* In4Au4Ba3 [Immm, orthorhombic]: DFT (r2SCAN) mean atomic volume 27.4 Å^3/atom
* Ac2ErRb3Se6 [C2/m, monoclinic]: r²SCAN+rVV10 ΔEf -2.05 eV per atom
* SnAlLa [I41md, tetragonal]: DFT (r2SCAN) calculated Eg (with SOC) 0.00 eV
* CuNi2Sr [R-3m, rhombohedral]: DFT (r2SCAN) elastic tensor component C11 197 GPa, elastic tensor component C12 66.3 GPa, elastic tensor component C13 17.2 GPa, elastic tensor component C33 121 GPa, elastic tensor component C44 11.1 GPa, elastic tensor component C14 3.8 GPa